1. GeLi3Rh3Sn2TiZr2 (#119): DD-r²SCANH with spin-orbit coupling E_g^dir − E_g (DD-r2SCANH) 0.18 eV
2. Pb3Mn2V2SiO12 (I41/acd): r²SCAN+U (remark: the magnetic order is undecided) maximum on-site magnetic moment 4.23 μB, J_s 0.44 T, lowest energy among non-FM spin configurations, referenced to FM 0.0 meV per magnetic atom
3. C9Si10 (#21), carriers: holes: HSE06 with spin-orbit coupling where it matters, averaged at 300 K, over all directions HSE06 mean hole effective mass m_h* 0.81 m₀
4. As4Ga6GeSe5 (#44): r²SCAN shear elastic modulus 32 GPa, Young's modulus 79 GPa
5. R-Nb2O5 (#12), temperature: 300: r²SCAN lattice contribution to the c-axis thermal conductivity at room temperature from Boltzmann transport theory at the r2SCAN level 10.42 W/m-K; vs experiment: Nb2O5 (amorphous): thermal conductivity 1 W/(m K) (film, 298 K, before heating, picosecond thermoreflectance)
6. Al2MgO4 spinel (#227), temperature: 300, grain: 20: Boltzmann equation in PET-MAD, on a structure that the potential relaxed and DFT didn't mean LTC at room temperature (phonon Boltzmann equation, machine-learned force field) 33.64 W/m-K, BTE-calculated κ_latt in the direction of easiest heat flow at room temperature (ML interatomic potential) 33.64 W/m-K, phonon thermal conductivity κ_ph in the direction where it is lowest, from the Boltzmann equation with an ML potential at room temperature 33.64 W/m-K, κ_L anisotropy (max/min) at room temperature from the phonon BTE with an ML potential 1.00, average lattice thermal conductivity without isotope scattering at room temperature from the Boltzmann transport equation with a machine-learned interatomic potential 34.09 W/m-K, average fractional linewidth Γ/ω at room temperature from the phonon BTE with an ML potential 0.79 %; vs experiment: thermal conductivity 15.1 W/(m K) (spinel, ceramic)
7. O4PbSr3 (#160): HSE theoretical direct band gap 2.90 eV, theoretical E_g^SOC 2.10 eV
8. Mn2SbTe(11-22) slab (#187): r²SCAN E_surf 0.6 J m-2
9. Sb3Se2 (#12): r²SCAN+rVV10 mass density 6.02 g/cm³, energy relative to the most stable decomposition products 8 meV atom⁻¹, cohesive energy E_c 2.92 eV/atom
10. K2TlY2ScS6 (C2/m): B3LYP average volume per atom 26 Å³/atom
11. Au5Mg4Ta3 (#123): r²SCAN enthalpy of formation -0.4 eV/atom
12. CrO2 (#87): r²SCAN photon-energy span of the optically clear window above the lowest-lying plasmon mode 0.00 eV, spectral bandwidth of optical hyperbolicity 0.00 eV, CIE 1976 a,b chroma 15, lightness L* 37, color coordinate a* -6, CIE b* -14